DFT results

SCAN run on orthorhombic HfO8Si2Sn in Cmmm finished: hole conductivity effective mass (directional harmonic mean) = 1.518 m_0